compound	space group	case	functional	remark	result
MgHfAg₄	#65	under an applied pressure of 3 GPa	r2SCAN	-	DOS within ~0.2 eV of E_F 0.374 states/eV per atom
ScCoIr2B2	Cccm	-1% biaxial strain in the (010) plane	r2SCAN	-	frequency of the lowest Γ-point optical mode (negative values denote imaginary frequencies) -27.02 1/cm
MgZn₂N₂	#164	(0001) in-plane biaxial strain of +2%	sX-LDA	-	computed band gap 1.13 eV
Pt6Ag2B	Fm-3m	-	PBEsol	-	ρ(300 K) 18.0 micro-ohm cm
CaPtFeSi₂	#119	-	PET-OMat-S (machine-learned potential)	-	frequency of the lowest Γ-point optical mode (negative values denote imaginary frequencies) 159.3 1/cm
Ag₂MnPbSe₄	#121	-	PBEsol	doubtful: it relaxed to a cell whose proportions differ from the given one's by over 8%	bulk elastic modulus 53 GPa
NbRuAs	#216	keeping the NbRuSb lattice	r2SCAN	-	computed band gap 0.67 eV
LaGe₂TaO₈	#119	-	SCAN	doubtful	harmonic mean of the directional hole effective masses 0.844 m_0